Computed values

[r²SCAN] 4H-silicon carbide, potassium on the silicon site, 4H, Si(k) site, charge state +1, 2 unpaired electrons: on-site force constant of K along the softest direction = 9.7 eV/Å², on-site force constant of K along the intermediate principal axis = 9.7 eV/Å², on-site spring constant k_max of potassium in the direction of greatest stiffness = 10.2 eV/Å²